[r²SCAN] KScTe₂ in P6₃/mmc (remark: without LO-TO splitting): top zone-centre optical mode = 248 cm⁻¹
[GGA-PBEsol] Zr₃TaN in Pm3̄m (remark: without LO-TO splitting): top zone-centre optical mode = 536 cm⁻¹
[PET-OMat-S+D3(BJ) (machine-learned potential)] SnZnSe₂ in R3m, pressure: 1 GPa (remark: without LO-TO splitting): top zone-centre optical mode = 241 cm⁻¹
[MACE-MPA-0 (machine-learned potential)] YRuO₃ in Pnma, ε_biax = +1.6% in the (010) plane (remark: without LO-TO splitting): top zone-centre optical mode = 524 cm⁻¹
[r2SCAN+D3(BJ)] K₂CdSiSe₄ in I4̄ (remark: without LO-TO splitting): top zone-centre optical mode = 416 cm⁻¹
[optPBE-vdW] KLuO2 in P63/mmc (remark: without LO-TO splitting): top zone-centre optical mode = 493 cm⁻¹
[MACE-MPA-0 (machine-learned potential)] ordered W₂Si₀.₂₅Ge₀.₇₅ in P422 (remark: without LO-TO splitting): top zone-centre optical mode = 287 cm⁻¹
[rVV10] SnPtS₂Se₂ in C2/m (remark: without LO-TO splitting): top zone-centre optical mode = 297 cm⁻¹
[r²SCAN] ZrAgAu₄ in F4̄3m, with the lattice vectors of ZrAgCu₄ (remark: without LO-TO splitting): top zone-centre optical mode = 439 cm⁻¹
[GGA-PBEsol] PdNi₂InSb in P3m1, pressure: 2.5 GPa (remark: without LO-TO splitting): top zone-centre optical mode = 283 cm⁻¹
[PET-OMAD-S (machine-learned potential)] NbPtGe in P63mc (remark: without LO-TO splitting): top zone-centre optical mode = 233 cm⁻¹
[GGA-PBEsol] antiperovskite Ca₃AuN, [001] axis strained uniaxially by +1.2% (remark: without LO-TO splitting): top zone-centre optical mode = 334 cm⁻¹
[MACE-MPA-0 (machine-learned potential)] BaPbGe2O6 in Fm-3m (remark: without LO-TO splitting): top zone-centre optical mode = 624 cm⁻¹
[MACE-MPA-0 (machine-learned potential)] Ba₂PtAl₂ in R3̄m (remark: without LO-TO splitting): top zone-centre optical mode = 302 cm⁻¹
[r²SCAN] CdPbF₆ in R3̄ (remark: without LO-TO splitting): top zone-centre optical mode = 525 cm⁻¹
[HSE] B19 MoIr in Pmma (remark: without LO-TO splitting): top zone-centre optical mode = 226 cm⁻¹